Simulation summary

Within MACE-MPA-0 (machine-learned potential), Mg2ZnC3N6 [C2/m] (at 8 GPa) is found to have an average volume per atom of 10.5 A^3/atom.